Calculated properties

HISS gives the (100) surface plane of Au3Pd4Sc (I4/mmm) (6.1 Å film) a vacuum work function of 4.63 eV.
HSE06 gives the (010) surface plane of TaSr2RbO5 (Immm) (9.4 Å film) a calculated bandgap energy of 2.58 eV.
SevenNet-l3i5 (machine-learned potential) gives ZrHfC (P3m1) a frequency of the lowest Γ-point optical mode (negative values denote imaginary frequencies) of 131.8 1/cm.
BLYP predicts that SrPt2In2 (C2/m) has an average DOS within approximately ±0.2 eV of the Fermi level of 0.418 states/eV per atom.
HSE06 predicts that a (001) slab of InPd (about 10 Å thick, with Sn for the outermost In) has a calculated bandgap energy of 0.00 eV.
HSE06 gives P_As (site 2 of 4) in AlGa6As4Sb3 (P1) (1 in 8) a calculated maximum bandgap in the neighbourhood of the Fermi energy of 1.065 eV and a calculated energy gap between occupied and unoccupied states of 1.065 eV.
HSE06 gives the (110) surface of Zr3ZnO (Cmcm) (9.7 Å film) an average DOS within approximately ±0.2 eV of the Fermi level of 0.603 states/eV per atom.
LDA predicts that MgCd5Ga2 (Amm2) (remark: doubtful: it includes the strain energy of another functional's geometry) has a ΔH_f of 0.02 eV per atom.